{"compound": "GaMn", "space_group": "P2₁3", "method": "optB86b-vdW", "net magnetic moment [μB per atom]": 1.4}